{"formula": "P at the Σ = 5 (310)[001] symmetric tilt grain boundary in bcc Mo", "case": "areal solute density 1.27 atoms/nm²", "xc": "r2SCAN meta-GGA", "remark": "this method missed its lab check", "segregation energy at the most stable site, relative to the most stable site in bulk Mo (negative = bound) [eV]": -1.62}